- rock-salt TiN (space group Fm-3m): PBE DOS near E_F (about ±0.2 eV) 0.396 states/eV per atom, average Fermi velocity 7.397 10⁵ m/s
- α-Si3N4 (space group P31c), +3% biaxial strain in the (11-20) plane: PBEsol perpendicular strain ε_⊥ along the (11-20) normal -1.943 %
- Hf2TiNbN4 (space group Pmmm), under biaxial strain of +2% in the (100) plane: RPBE DOS near E_F (about ±0.2 eV) 0.400 states/eV per atom
- Ti6BC3 (space group Amm2): PET-OMat-S (machine-learned potential) incompressibility 189 GPa